First-principles data

formula	space group	theory	remark	magnetization M [μ_B/atom]
Mn3CsS4	No. 3	r2SCAN	-	0.50
EuLiCl3	No. 62	r2SCAN	the magnetic order is undecided	1.40
Cu2CdSiS4	Pmn21	r2SCAN+rVV10	-	0.00
CsSiF5	No. 36	PBE	-	0.00
VNiLa2O6	No. 14	r2SCAN	the magnetic order is undecided	0.30
IrCaSb	No. 62	r2SCAN	-	0.00
AuKTe	No. 194	r2SCAN+rVV10	-	0.00
AuLiCl2	No. 166	r2SCANh	-	0.00